Li6SbAs (space group Amm2) by PBE0 (remark: doubtful: it includes the strain energy of another functional's geometry) → mixing energy relative to Li3Sb and Li3As in the P63/mmc structure 10.52 meV atom⁻¹